monoclinic Cu2HfSeS2 [P2_1/m] by hybrid DFT (HSE06) (remark: doubtful: it includes the strain energy of another functional's geometry) -> enthalpy of mixing ΔH_mix from the P21/m end members Cu2HfS3 and Cu2HfSe3 2.756 meV atom⁻¹